Simulation summary

r2SCAN+rVV10 predicts that NbWSiC₃ (P3m1) has a volume per atom of 12.4 A^3/atom. DFT (PBEsol) predicts that Ta₂CoRu₅ (I4/mmm) has a ΔEf of -0.18 eV per atom. DFT (PBEsol) gives HfZr4 (Immm) (-2% biaxial strain in the (010) plane) a volume per atom of 21.5 A^3/atom. DFT-LDA gives BaScLiSSe₂ (Cmcm) ((100)-plane biaxial strain: -1%) a calculated minimum direct energy gap of 1.397 eV. HSE06 hybrid DFT gives LiAg₂NbS₄ (P4̄2m) a volume per atom of 28.3 A^3/atom. HSE06 hybrid DFT predicts that TiCrNiAl (F-43m) (-1.2% uniaxial strain along [001]) (remark: without LO-TO splitting) has an ω_max(Γ) of 322 cm-1. r2SCAN meta-GGA gives Co₂NiSi₃ (C2/m) an electronic DOS in a window of about ±0.2 eV centered on the Fermi energy of 0.543 states/eV per atom. HSE06 hybrid DFT gives LiHg2BSe4 (I-4) (+1.5% biaxial strain in the (001) plane) (remark: without LO-TO splitting) an ω_max(Γ) of 573 cm-1. HSE06 hybrid DFT gives CaRu₂GeP (I4mm) a bulk elastic modulus of 122 GPa. MACE-MPA-0 (machine-learned potential) gives ZrPt₆Al (P4/mmm) a lowest zone-centre optic mode frequency (negative when imaginary) of 79.47 cm-1. PET-MAD-S 1.6 (machine-learned potential) gives BeZn₃TeS₃ (R3m) an elastic constant C44 of 31.64 GPa, a ν (Hill average) of 0.281, a longitudinal wave speed cL in a polycrystal of 5.161 km s⁻¹, a transverse acoustic velocity vT in polycrystalline form of 2.850 km s⁻¹ and an elastic-constant Debye temperature TD of 347.0 K. r2SCAN meta-GGA predicts that BeSnPAs (I2₁2₁2₁) has a calculated bandgap energy of 0.99 eV. r2SCAN-L gives ScZrSnC (P-3m1) a ΔEf of -0.82 eV per atom. DFT (PBEsol) gives WFe3Si2 (P4/mmm) (+1.5% uniaxial strain along [100]) a lowest zone-centre optic mode frequency (negative when imaginary) of 124.7 cm-1. HSE06 hybrid DFT predicts that Zr₈LiPdAg₂ (I4/mmm) (+4.5% [100]/[001] shear strain) has an electronic DOS in a window of about ±0.4 eV centered on the Fermi energy of 0.477 states/eV per atom, a strain energy of 7.533 meV per atom and a shearing stress of 2.640 GPa. HSE06 hybrid DFT gives V₂W (I4/mmm) a ΔEf of -0.05 eV per atom.